First-principles data

| Crystal | Symmetry | System | Method | Average displacement of first-nearest-neighbor atoms away from the defect site [Å] | Maximum displacement of a host atom from its unrelaxed position [Å] |
|---|---|---|---|---|---|
| CuCo2Ru | P4/mmm, tetragonal | neutral Co vacancy, 32-atom supercell | DFT-r2SCAN | -0.013 | 0.039 |
| ordered Cd0.5Zn0.5S | Pmm2, orthorhombic | neutral Zn on the Cd site (site 2 of 2), 24-atom supercell | DFT-r2SCAN | -0.162 | 0.173 |